Simulation summary

freestanding (011)-oriented monoclinic ZrO2 (P21/c) thin film with a thickness of 16 cation layers, nothing adsorbed on either face by r2SCAN on r2SCAN+rVV10 geometries (remark: not checked against measurements) -> γ_surf (mean of both faces) 1.6 J m-2, relative energy with the bulk monoclinic (P21/c) phase set to zero 234.7 meV per cation, abs. face-to-face vacuum-level offset 0.00 eV
free-standing (001) slab of polar orthorhombic (Pca21) HfO2 with 2 cation layers, polar along c, each face carrying 2 H2O per 26 Å² cell, with 1 H⁺ fewer on the positive face and 1 more on the negative face by one-shot HSE06 on r2SCAN+rVV10 orbitals and geometries (remark: not checked against measurements) -> γ_surf (mean of both faces, relative to the crystal and free H2O at 0 K) -0.1 J m-2, formation energy relative to monoclinic P21/c bulk and gas-phase H2O at 0 K -5.0 meV per cation, ΔE_bulk of the parent phase relative to the m-phase (P21/c) 71.9 meV per cation
a free-standing (100) film of 8 cation layers cut from rutile (P42/mnm) TiO2, bare by one-shot HSE06 on r2SCAN+rVV10 orbitals and geometries (remark: not checked against measurements) -> γ_surf (mean of both faces) 0.8 J m-2
free-standing (110) slab of polar orthorhombic (Pca21) Hf0.5Zr0.5O2 with 6 cation layers, bare faces, alternately stacked Hf and Zr planes, polar direction parallel to c by PBEsol on r2SCAN+rVV10 geometries (remark: not checked against measurements) -> γ_surf (mean of both faces) 1.6 J m-2, relative energy with the bulk monoclinic (P21/c) phase set to zero 658.6 meV per cation, ΔE_bulk of the parent phase relative to the m-phase (P21/c) 55.8 meV per cation, abs. face-to-face vacuum-level offset 0.00 eV